DFT results

1. two-atom system of uncharged Na and Fe in free space, different orbitals for different spins, lowest state found: scalar-relativistic Hartree-Fock (remark: unlike r2SCAN's) net number of unpaired spins (2.2 Å apart) 5, net number of unpaired spins (2.4 Å apart) 5
2. isolated neutral K–K diatomic system, different orbitals for different spins, lowest state found: scalar-relativistic CCSD(T) (remark: unlike r2SCAN's) net number of unpaired spins (0.2 Å apart) 4, net number of unpaired spins (0.25 Å apart) 0.00
3. two-atom system of uncharged Mn and Rh in free space, different orbitals for different spins, lowest state found: scalar-relativistic MP2 (remark: unlike r2SCAN's) net number of unpaired spins (1 Å apart) 4, net number of unpaired spins (1.4 Å apart) 0.00, net number of unpaired spins (2 Å apart) 6
4. two-atom system of uncharged Se and Te in free space, different orbitals for different spins, lowest state found: scalar-relativistic ωB97M-V (remark: unlike r2SCAN's) net number of unpaired spins (0.35 Å apart) 2, net number of unpaired spins (0.4 Å apart) 2, net number of unpaired spins (0.5 Å apart) 2, net number of unpaired spins (0.6 Å apart) 2
5. two-atom system of uncharged Si and Pb in free space, different orbitals for different spins, lowest state found: scalar-relativistic r2SCAN net number of unpaired spins (0.6 Å apart) 2, net number of unpaired spins (0.7 Å apart) 0.00, net number of unpaired spins (0.8 Å apart) 0.00, net number of unpaired spins (0.9 Å apart) 0.00, net number of unpaired spins (1 Å apart) 0.00, net number of unpaired spins (1.1 Å apart) 0.00
6. two-atom system of uncharged P and Rh in free space, different orbitals for different spins, lowest state found: scalar-relativistic r2SCAN net number of unpaired spins (1.1 Å apart) 2, net number of unpaired spins (1.2 Å apart) 2, net number of unpaired spins (1.3 Å apart) 2, net number of unpaired spins (1.4 Å apart) 0.00, net number of unpaired spins (1.5 Å apart) 0.00, net number of unpaired spins (1.6 Å apart) 0.00
7. two-atom system of uncharged Al and Sb in free space, different orbitals for different spins, lowest state found: scalar-relativistic r2SCAN net number of unpaired spins (2 Å apart) 0.00, net number of unpaired spins (2.2 Å apart) 2, net number of unpaired spins (2.4 Å apart) 2
8. two-atom system of uncharged F and Si in free space, different orbitals for different spins, lowest state found: scalar-relativistic r2SCAN net number of unpaired spins (0.35 Å apart) 1, net number of unpaired spins (0.4 Å apart) 1, net number of unpaired spins (0.45 Å apart) 1, net number of unpaired spins (0.5 Å apart) 1, net number of unpaired spins (0.6 Å apart) 1, net number of unpaired spins (0.7 Å apart) 3